DFT results

At the BLYP level, the Pb_Sb defect (next to 6 Te) in GeSb4STe6 (P-3m1) (1 out of 12) (remark: doubtful: it includes the strain energy of another functional's geometry) shows an energy of substitution of -0.26 eV. According to HSE06+D3(BJ), the Ga_Se defect (site 1 of 2) in SeS2 (P1) (1 out of 12) (remark: doubtful: it includes the strain energy of another functional's geometry) has an energy of substitution of 0.28 eV. At the HSE06 level, the Sb_Mo defect in MoWO4 (C2/m) (1 out of 6) shows an energy of substitution of 4.28 eV. At the PBEsol level, the Co_Mn defect (site 1 of 2) in NiFeMn2 (I-4m2) (1 out of 16) (remark: doubtful: it relaxed to a cell whose proportions differ from the given one's by over 8%) shows an energy of substitution of 0.09 eV. At the HSE06 level, the S_O defect (site 2 of 2) in LuGe2TaO8 (I-4) (1 out of 16) shows an energy of substitution of 4.45 eV. At the AM05 level, La substituting for Ba in BaYBSe4 (P21/m) (1 in 8) (remark: doubtful: it includes the strain energy of another functional's geometry) shows an energy of substitution of 1.54 eV. According to SevenNet-l3i5 (machine-learned potential), the Y_Eu defect in melilite-type MgEu2Si2O7 (1 out of 8) has an energy of substitution of 0.53 eV. At the rVV10 level, the Sb_S defect in 1T-TiS2 (1 out of 18) shows an energy of substitution of 2.24 eV. At the LDA level, the Cd_Ag defect in NbAg3S4 (P-43m) (1 out of 12) (remark: doubtful: it includes the strain energy of another functional's geometry) shows an energy of substitution of 0.57 eV. At the PET-OMat-S (machine-learned potential) level, the N_C defect in GaFeMn2C (P2/m) (1 out of 6) shows an energy of substitution of -0.74 eV. According to r2SCAN, the Ge_In defect in InRu2Ta (P4/mmm) (1 out of 8) has an energy of substitution of 0.74 eV. At the HSE06 level, the In_Zn defect in Al2Zn2MgBa (P-3m1) (1 out of 8) shows an energy of substitution of -0.04 eV. According to PET-OMat-S (machine-learned potential), the Cu_Fe defect (site 3 of 3) in Fe3MnB4 (Pmm2) (1 out of 12) has an energy of substitution of 1.54 eV. According to r2SCAN, Cu substituting for Al (site 2 of 2) in SrAl4O7 (C2/c) (1 in 16) has an energy of substitution of 8.12 eV. At the HSE06 level, the Ge_Mo defect (site 1 of 2) in δ-MoN (P63mc) (1 out of 16) (remark: doubtful: a reported test of magnetic order or of stability may not show what is said of it) shows an energy of substitution of 4.88 eV. According to r²SCAN+SOC, the Hg_Al defect (next to 7 Al and 5 W) in Al8MoW2 (C2/m) (1 out of 24) (remark: doubtful: it includes the strain energy of another functional's geometry) has an energy of substitution of 2.06 eV. At the PBEsol level, the As_Ga defect in GaN (1 out of 18) shows an energy of substitution of 3.97 eV. At the PBEsol level, the Pb_Bi defect in Bi2Sn6Pd (P31m) (1 out of 6) shows an energy of substitution of -0.05 eV. At the PBEsol level, the Sb_Pb defect (site 3 of 3) in TiHf3Pb4O12 (Pm) (1 out of 8) shows an energy of substitution of 1.78 eV. At the r²SCAN+D3(BJ) level, Pt substituting for Si in chalcopyrite MgSiAs2 (I-42d) (1 in 16) shows an energy of substitution of 1.89 eV. At the r²SCAN+SOC level, the Sb_Si defect (next to 3 Co, 5 Sc and 1 Si) in Co2Sc3Si3 (Cmcm) (1 out of 18) (remark: doubtful: it includes the strain energy of another functional's geometry) shows an energy of substitution of 0.87 eV. At the HSE06+D3(BJ) level, the Br_Te defect (site 4 of 4) in Ga8Te4SeS3 (Pm) (1 out of 8) (remark: doubtful: it includes the strain energy of another functional's geometry) shows an energy of substitution of 0.58 eV. According to r2SCAN, the Ru_Rh defect in RhScLiSb (F-43m) (1 out of 8) has an energy of substitution of 1.17 eV. According to r²SCAN+rVV10, the Co_Be defect in zinc-blende BeTe (1 out of 16) has an energy of substitution of 1.17 eV. At the HSE06 level, the Ag_Pd defect in AuPd2Zr (I4/mmm) (1 out of 16) shows an energy of substitution of 1.40 eV. According to PET-OMat-S+D3(BJ) (machine-learned potential), the Bi_Mo defect in rhombohedral MoS2 (1 out of 12) has an energy of substitution of 5.48 eV. According to HSE06, the P_N defect (next to 1 Al, 2 Ga and 1 In) in Al2Ga5InN8 (C222) (1 out of 16) (remark: doubtful: it includes the strain energy of another functional's geometry) has an energy of substitution of 2.40 eV. According to r2SCAN, the Sb_Te defect (site 4 of 5) in ZnHg5SeTe5 (P1) (1 out of 15) has an energy of substitution of 1.08 eV. At the mBEEF level, the Ga_Mg defect (site 1 of 2) in Pb5Mg3S8 (Amm2) (1 out of 6) (remark: doubtful: it includes the strain energy of another functional's geometry) shows an energy of substitution of 2.77 eV. According to PBEsol, S substituting for O in Sc6Al2O (Fm-3m) (1 in 4) has an energy of substitution of 3.31 eV. At the PET-OMat-S (machine-learned potential) level, the Si_In defect (site 1 of 2) in In2BaO4 (P21/m) (1 out of 8) shows an energy of substitution of -0.73 eV. At the MACE-MPA-0 (machine-learned potential) level, Zn substituting for Ni in Zr2Pt3NiSi4 (P-4m2) (1 in 4) shows an energy of substitution of 0.94 eV.